DFT results

transition-state theory on rev-vdW-DF2//r2SCAN+rVV10 run on bare Ru(0001), reaction [C6H17N2Si]* + RuCp2 → C5H5* + [C6H17N2Si]Ru(C5H5)* (RuCp2 = bis(cyclopentadienyl)ruthenium) at a full inhibitor layer of bis(dimethylamino)dimethylsilane (bound by SiMe2(NMe2)2 → SiC6H17N2* + ½ H2; 1.9 per nm²), less one molecule per cell,, 1.57 nm² cell, gas at 10 Pa (remark: not checked against measurements; from a constrained structure, not a true saddle; with estimated vibrations) finished: decadic logarithm of the rate coefficient in s⁻¹ for reaction out of the adsorbed state at 250 °C = -1.7
transition-state theory on optB88-vdW//r2SCAN+rVV10 run on amorphous SiO2 with 4.1 OH per nm², reaction [C2H3O2]* + Ru(EtCp)2 → EtCp* + [C2H3O2]Ru(EtCp) (Ru(EtCp)2 = bis(ethylcyclopentadienyl)ruthenium) at a full inhibitor layer of acetic acid (bound by AcOH + OH* → C2H3O2* + H2O; 3.4 per nm²), less one molecule per cell,, 1.45 nm² cell, gas at 10 Pa (remark: not checked against measurements; from a constrained structure, not a true saddle; one patch of a glass that a learned potential made; the slab has a lower form; with estimated vibrations) finished: decadic logarithm of the rate coefficient in s⁻¹ for reaction out of the adsorbed state at 250 °C = -16.6
transition-state theory on HSE06-D3(BJ)//r2SCAN+rVV10 run on amorphous Al2O3 with 7.2 OH per nm², reaction SiHCl3 → SiHCl2* + Cl*, 1.11 nm² cell, gas at 10 Pa (remark: r2SCAN+rVV10 missed its lab check on sticking probabilities; includes a surface proton's move; one patch of a glass that a learned potential made; other bonds change too; the slab has a lower form; with estimated vibrations) finished: decadic logarithm of the rate coefficient in s⁻¹ for reaction out of the adsorbed state at 250 °C = 10.7
transition-state theory on rev-vdW-DF2//r2SCAN+rVV10 run on m-ZrO2(-111) hydroxylated with 4.5 bridging OH nm⁻², reaction [C4H10O3P]H* + MoO2Cl2 → [C4H10O3P]MoOCl2(OH)* at a full inhibitor layer of butylphosphonic acid (bound by BuPO3H2 + OH* → PC4H10O3* + H2O; 4.5 per nm²), less one molecule per cell,, supercell area 1.33 nm², p_gas = 10 Pa (remark: not checked against measurements; an unconfirmed saddle; the reference layer relaxed to a lower form; with estimated vibrations) finished: decadic logarithm of the rate coefficient in s⁻¹ for reaction out of the adsorbed state at 400 °C = 3.9
transition-state theory on ωB97M-V//r2SCAN+rVV10 run on a-Si3N4 with 4.3 NH2/nm² and 4.3 NH/nm², reaction [CH3O3S]* + Ru(EtCp)2 → EtCp* + [CH3O3S]Ru(EtCp) (Ru(EtCp)2 = bis(ethylcyclopentadienyl)ruthenium) at a full inhibitor layer of methanesulfonic acid (bound by MeSO3H + NH2* → CH3SO3* + NH3; 3.4 per nm²), supercell area 1.16 nm², p_gas = 10 Pa (remark: not checked against measurements; from a constrained structure, not a true saddle; its edge-sharing tetrahedra may be unusually reactive; one patch of a glass that a learned potential made; the slab has a lower form; with estimated vibrations) finished: decadic logarithm of the rate coefficient in s⁻¹ for reaction out of the adsorbed state at 250 °C = -43.5
transition-state theory on rev-vdW-DF2//r2SCAN+rVV10 run on Mo (110), bare, reaction MoO2Cl2 → MoO2Cl* + Cl* at a full inhibitor layer of butanoic acid (bound by nPrCOOH → C4H7O* + O* + ½ H2; 3.9 per nm²), supercell area 1.54 nm², p_gas = 10 Pa (remark: not checked against measurements; a lower path may exist; from a constrained structure, not a true saddle; the inhibitors move aside, over an unknown barrier; the top may be a constrained point on the way into the layer; with estimated vibrations) finished: decadic logarithm of the rate coefficient in s⁻¹ for reaction out of the adsorbed state at 400 °C = 8.5
transition-state theory on rev-vdW-DF2//r2SCAN+rVV10 run on amorphous WO3 surface bearing 4.1 OH groups per square nanometer, a model of the native oxide on W metal, reaction [C2H3O2]* + MoO2Cl2 → Cl* + [C2H3O2]MoO2Cl at a full inhibitor layer of acetic acid (bound by AcOH + OH* → C2H3O2* + H2O; 3.4 per nm²), supercell area 1.46 nm², p_gas = 10 Pa (remark: not checked against measurements; one patch of a glass that a learned potential made; with estimated vibrations) finished: decadic logarithm of the rate coefficient in s⁻¹ for reaction out of the adsorbed state at 400 °C = -2.7
transition-state theory on optB88-vdW//r2SCAN+rVV10 run on amorphous Ta2O5 surface bearing 4.7 OH groups per nm², reaction Hacac → acac* + H* (by O-H scission; Hacac = acetylacetone (enol)), supercell area 1.27 nm², p_gas = 10 Pa (remark: r2SCAN+rVV10 missed its lab check on sticking probabilities; one patch of a glass that a learned potential made; the slab has a lower form; with estimated vibrations) finished: decadic logarithm of the rate coefficient in s⁻¹ for reaction out of the adsorbed state at 250 °C = 11.1
transition-state theory on rev-vdW-DF2//r2SCAN+rVV10 run on Cu (111), bare, reaction MoCl5 → MoCl4* + Cl* at a full inhibitor layer of ethanol (bound by EtOH → C2H5O* + ½ H2; 4.7 per nm²), supercell area 1.48 nm², p_gas = 10 Pa (remark: not checked against measurements; an unconfirmed saddle; the inhibitors move aside, over an unknown barrier; with estimated vibrations) finished: decadic logarithm of the rate coefficient in s⁻¹ for reaction out of the adsorbed state at 400 °C = 9.8
transition-state theory on optB88-vdW//r2SCAN+rVV10 run on amorphous HfO2 with 6.7 OH per nm², reaction [C6H5S]* + Hf(NMe2)4 → NMe2* + [C6H5S]Hf(NMe2)3 (Hf(NMe2)4 = tetrakis(dimethylamido)hafnium) at a full inhibitor layer of benzenethiol (bound by PhSH + OH* → C6H5S* + H2O; 4.2 per nm²), 1.19 nm² cell, gas at 10 Pa (remark: not checked against measurements; from a constrained structure, not a true saddle; one patch of a glass that a learned potential made; with estimated vibrations) finished: decadic logarithm of the rate coefficient in s⁻¹ for reaction out of the adsorbed state at 250 °C = -16.5
transition-state theory on optB88-vdW//r2SCAN+rVV10 run on Ge(100)-(2×1), with one H on each dimer atom, reaction Ge-H* + Ge2H6 → Ge-GeH3* + GeH4, 1.28 nm² cell, gas at 10 Pa (remark: r2SCAN+rVV10 missed its lab check on sticking probabilities; a lower path may exist; with estimated vibrations) finished: decadic logarithm of the rate coefficient in s⁻¹ for reaction out of the adsorbed state at 250 °C = -5.4
transition-state theory on optB88-vdW//r2SCAN+rVV10 run on a-MoO3 surface (4.1 OH nm⁻²) representing the native oxide of molybdenum, reaction O-[C3H9Si]* + HfCl4 → O-HfCl3* + [C3H9Si]Cl at a full inhibitor layer of (dimethylamino)trimethylsilane (bound by SiMe3(NMe2) + H* → SiC3H9* + C2H7N; 2.7 per nm²), supercell area 1.46 nm², p_gas = 10 Pa (remark: not checked against measurements; an unconfirmed saddle; one patch of a glass that a learned potential made; with estimated vibrations) finished: decadic logarithm of the rate coefficient in s⁻¹ for reaction out of the adsorbed state at 250 °C = -1.6
transition-state theory on rev-vdW-DF2//r2SCAN+rVV10 run on clean TiN(100) surface, reaction [C5H9O2]* + Ru(tmm)(CO)3 → [C5H9O2]Ru(tmm)(CO)2* + CO (Ru(tmm)(CO)3 = tricarbonyl(trimethylenemethane)ruthenium) at a full inhibitor layer of pivalic acid (bound by tBuCOOH → C5H9O2* + ½ H2; 3.9 per nm²), less one molecule per cell,, supercell area 1.78 nm², p_gas = 10 Pa (remark: not checked against measurements; from a constrained structure, not a true saddle; with estimated vibrations) finished: decadic logarithm of the rate coefficient in s⁻¹ for reaction out of the adsorbed state at 250 °C = -44.9
transition-state theory on optB88-vdW//r2SCAN+rVV10 run on W (110), bare, reaction [C2H3O2]* + MoOCl4 → Cl* + [C2H3O2]MoOCl3* at a full inhibitor layer of acetic acid (bound by AcOH → C2H3O2* + ½ H2; 7.4 per nm²), supercell area 1.48 nm², p_gas = 10 Pa (remark: not checked against measurements; each molecule is taken to wait as the bound ion; from a constrained structure, not a true saddle; its electronic state is in doubt; the adsorbed precursor is ionized, so this holds only at about one per cell; with estimated vibrations) finished: decadic logarithm of the rate coefficient in s⁻¹ for reaction out of the adsorbed state at 400 °C = -21.1
transition-state theory on rev-vdW-DF2//r2SCAN+rVV10 run on Cu native-oxide surrogate, Cu2O(100) with 5.6 bridging OH per square nanometer, reaction HfCl4 → HfCl3* + Cl* at a full inhibitor layer of acetylacetone (enol) (bound by Hacac + OH* → C5H7O2* + H2O; 2.8 per nm²), supercell area 1.43 nm², p_gas = 10 Pa (remark: not checked against measurements; from a constrained structure, not a true saddle; the top may be a constrained point on the way into the layer; with estimated vibrations) finished: decadic logarithm of the rate coefficient in s⁻¹ for reaction out of the adsorbed state at 250 °C = 6.5
transition-state theory on HSE06-D3(BJ)//r2SCAN+rVV10 run on amorphous TiO2 surface bearing 4.1 OH groups per nm², reaction O-[C6H11]* + HfCl4 → O-HfCl3* + [C6H11]Cl at a full inhibitor layer of 3-hexyne (bound by hexyne + H* → C6H11*; 2.7 per nm²), supercell area 1.46 nm², p_gas = 10 Pa (remark: not checked against measurements; an unconfirmed saddle; one patch of a glass that a learned potential made; with estimated vibrations) finished: decadic logarithm of the rate coefficient in s⁻¹ for reaction out of the adsorbed state at 250 °C = -8.1
transition-state theory on rev-vdW-DF2//r2SCAN+rVV10 run on clean C54-TiSi2(001) surface, reaction Hf(NMe2)4 → Hf(NMe2)3* + NMe2* (Hf(NMe2)4 = tetrakis(dimethylamido)hafnium) at a full inhibitor layer of butylphosphonic acid (bound by BuPO3H2 → PC4H10O3* + H*; 3.8 per nm²), supercell area 1.57 nm², p_gas = 10 Pa (remark: not checked against measurements; from a constrained structure, not a true saddle; the slab has a lower form; the top may be a constrained point on the way into the layer; with estimated vibrations) finished: decadic logarithm of the rate coefficient in s⁻¹ for reaction out of the adsorbed state at 250 °C = -13.7